When dissociation of adsorbed O₂ into 2 adsorbed O on Ir(211) precovered with 1.6 hexafluoroacetylacetonate per nm² (1.82 nm² cell, hfac: hexafluoroacetylacetonate) is calculated with rev-vdW-DF2, the oxygen–oxygen distance in the transition structure (bond being broken) is 1.52 Å, the imaginary frequency of the transition state (magnitude, rigid slab) is 304 cm^-1, the net Bader charge of the adsorbate at the transition state is -0.75 e and the zero-point energy contribution to the forward activation barrier is -0.02 eV.